First-principles data

Sn2P2S6 [P21/c] was studied in HSE06, where its computed least direct gap equals 2.41 eV.
Within HSE06, ordered Cs1.5Rb0.5MoO4 [P-3m1, trigonal] is found to have a volume of 23.4 Å³/atom.
Within r2SCAN+U+rVV10, CoCr2Br6 [Pnnm, orthorhombic] is found to have a volume of 26.0 Å³/atom.
V2W15P3 [Amm2, orthorhombic] (treated as non-magnetic) was studied in r2SCAN, where its formation energy equals -0.20 eV/atom.
ZrTa3N2 [P4mm, tetragonal] (treated as non-magnetic) was studied in r2SCAN, where its volume equals 13.8 Å³/atom.
Within r2SCAN+rVV10, AgScP2Se6 [P-31c] is found to have a net magnetic moment of 0.00 μB/atom.
KBaLaI6 [Fdd2, orthorhombic] was studied in r2SCAN, where its volume equals 57.2 Å³/atom.
CoNi4As2 [Pnnm, orthorhombic] was studied in r2SCAN, where its formation energy equals -0.06 eV/atom.
CsTaO2Br2 [P-62m, hexagonal] was studied in r2SCAN+rVV10, where its shear modulus equals 17 GPa and its Young's modulus equals 42 GPa.
Mn2CoH7 [C2, monoclinic] was studied in r2SCAN, where its net magnetic moment equals 0.00 μB/atom.
ordered Cd0.5Zn0.5S [Pmc2_1, orthorhombic] was studied in r2SCAN+rVV10, where its formation energy equals -0.87 eV/atom.
Within PBEsol+DMFT at 600 K with no U on the anions, FeN [F-43m, cubic] (double counting: following, kelvin: 600) is found to have a magnetic ions' share of the states at the poorer edge of the gap by DMFT, taken as 0 if there is no gap or a wide band sets it of 0.0 %.